DFT results

Calculations on NiCu in P-6m2 (on the lattice of NiPt) with PBEsol (remark: doubtful) yield a net spin moment of 0.08 μB/atom. Calculations on CsCl-type CoSi with rSCAN yield a net spin moment of 0.45 μB/atom. With PBE, we obtain for Mn3OsSi3 in Pnma a net spin moment of 1.13 μB/atom. With LDA+U, we obtain for MnFeC2O6 in R-3 a net spin moment of 0.10 μB/atom. Calculations on Ru2CoNi in Pmm2 with PBEsol yield a net spin moment of 0.43 μB/atom. With PBE, we obtain for orthorhombic MnFe2Co2Ni7 in Pmmm, no. 47 (-3% biaxial strain in the (001) plane, other dimensions held) a net spin moment of 1.31 μB/atom. Calculations on hexagonal Co4InTl in P-6m2, no. 187 with PBE yield a net spin moment of 0.71 μB/atom. With PBEsol, we obtain for tetragonal Co3Pt2Cu3 in P-4m2, no. 115 (+1.5% uniaxial strain along [001]) a net spin moment of 0.75 μB/atom. Calculations on cubic Ru2CoSn in Fm-3m, no. 225 with PBE yield a net spin moment of 0.66 μB/atom. With PBE, we obtain for rhombohedral Ni2Ti2N3F3 in R3, no. 146 (-1% biaxial strain in the (0001) plane) a net spin moment of 0.40 μB/atom. With r²SCAN, we obtain for monoclinic MoV3Se8 in C2/m, no. 12 a net spin moment of 0.42 μB/atom. Calculations on tetragonal Pb2FeNbO6 in P4/mmm, no. 123 with r²SCAN (remark: not the ground state) yield a net spin moment of 0.48 μB/atom.